Simulation summary

At the rev-vdW-DF2 level, N<sub>2</sub> on Ru(0001) in the presence of preadsorbed acac (2.5 ligands/nm²) (1.59 nm² cell, acac: acetylacetonate) shows a nearest surface Ru distance from adsorbate N of 1.94 angstrom and a N–N bond distance in the adsorbate of 1.13 angstrom.